Simulation summary

## Cs4RuO4 [C2/m]
r²SCAN+rVV10 results
remark: doubtful: it includes the strain energy of another functional's geometry
energy of formation: -1.42 eV/atom

## trigonal IrSF [P3m1], nanosheet, 1 layer
SevenNet-l3i5+D3(BJ) (machine-learned potential) results
energy of formation: -0.55 eV/atom

## tetragonal NiPt5Al2 [I4/mmm]
DFT (PBEsol) results
energy of formation: -0.67 eV/atom

## hexagonal Ti3Ir2NiSi3 [P-62m]
optB86b-vdW results
remark: doubtful: it includes the strain energy of another functional's geometry
energy of formation: -0.78 eV/atom

## orthorhombic HfZr5Si3 [Amm2]
PET-MAD-S 1.6 (machine-learned potential) results
energy of formation: -0.77 eV/atom

## trigonal Ir2Cu3Al3 [P3m1]
BEEF-vdW results
remark: doubtful: it includes the strain energy of another functional's geometry
energy of formation: -0.34 eV/atom

## orthorhombic FeRu2Sn3 [Imma]
DFT (PBEsol) results
energy of formation: -0.09 eV/atom

## A15 Nb3Au
hybrid DFT (HSE06) results
remark: doubtful: it includes the strain energy of another functional's geometry
energy of formation: -0.11 eV/atom

## triclinic ordered AgGaTe0.25S0.25Se1.5 [P1]
DFT (LDA) results
remark: doubtful: it includes the strain energy of another functional's geometry
energy of formation: -0.27 eV/atom

## ScZrSnC [P-6m2]
r²SCAN+D3(BJ)-ATM results
energy of formation: -0.91 eV/atom

## rhombohedral Mg2AuZn3 [R-3m]
SevenNet-0 (machine-learned potential) results
energy of formation: -0.28 eV/atom

## Sn4S4Te3Se [Pm]
rev-vdW-DF2 results
energy of formation: -0.30 eV/atom

## orthorhombic TaNb7Ru [Imm2]
PET-OMat-S (machine-learned potential) results
energy of formation: -0.10 eV/atom

## tetragonal YbScBi4O8I2 [I4/mmm]
DFT (r2SCAN) results
energy of formation: -1.93 eV/atom

## orthorhombic La5FeAg2 [Pbam]
MS-PBEl results
remark: doubtful: it includes the strain energy of another functional's geometry
energy of formation: -0.09 eV/atom

## monoclinic In2BiSe3S [C2/m]
SevenNet-0 (machine-learned potential) results
energy of formation: -0.45 eV/atom